MgYAuAg (110) (space group F-43m), 4.9 Å film
functional: HSE
work function: 3.24 eV